DFT results

Q: What does DFT (PBEsol) give for Ba2TlPCl2 (P-6m2) (-2.25% uniaxial strain along [1-100]) (remark: without LO-TO splitting)?
A: The maximum zone-center phonon frequency (no LO-TO splitting) is 251 cm⁻¹.

Task: estimate the DFT (PBEsol) result for UPb (Pm-3m) (remark: without LO-TO splitting).
Answer: maximum zone-center phonon frequency (no LO-TO splitting) 104 cm⁻¹

Q: What does rVV10 give for C4H3N3 (Pc) (remark: without LO-TO splitting)?
A: The maximum zone-center phonon frequency (no LO-TO splitting) is 3190 cm⁻¹.

Q: What does PET-MAD-S 1.6 (machine-learned potential) give for BeHg2Te2Se (Cm) (remark: without LO-TO splitting)?
A: The maximum zone-center phonon frequency (no LO-TO splitting) is 478 cm⁻¹.

Q: What does PET-OMat-S (machine-learned potential) give for CaMg3Hf4Co6 (Pm) (remark: without LO-TO splitting)?
A: The maximum zone-center phonon frequency (no LO-TO splitting) is 325 cm⁻¹.

Q: What does MACE-MPA-0 (machine-learned potential) give for ZrRuCoAl (F-43m) (remark: without LO-TO splitting)?
A: The maximum zone-center phonon frequency (no LO-TO splitting) is 296 cm⁻¹.

Q: What does MACE-MPA-0 (machine-learned potential) give for TaNi6Sb (P4/mmm) (remark: without LO-TO splitting)?
A: The maximum zone-center phonon frequency (no LO-TO splitting) is 236 cm⁻¹.

Task: estimate the PET-OMat-S (machine-learned potential) result for Hf3In2 (R-3m) (remark: without LO-TO splitting).
Answer: maximum zone-center phonon frequency (no LO-TO splitting) 164 cm⁻¹

Q: What does DFT (PBEsol) give for Sn2Ge3Se2Te3 (Imm2) (remark: without LO-TO splitting)?
A: The maximum zone-center phonon frequency (no LO-TO splitting) is 168 cm⁻¹.

Q: What does DFT (r2SCAN) give for Zn2CdSe3 (Cmc2_1) (remark: without LO-TO splitting)?
A: The maximum zone-center phonon frequency (no LO-TO splitting) is 216 cm⁻¹.

Q: What does SOGGA give for Co3GaC (Pm-3m) (remark: without LO-TO splitting)?
A: The maximum zone-center phonon frequency (no LO-TO splitting) is 685 cm⁻¹.

Task: estimate the DFT (PBEsol) result for NbCo3Si5 (I-4m2) (remark: without LO-TO splitting).
Answer: maximum zone-center phonon frequency (no LO-TO splitting) 392 cm⁻¹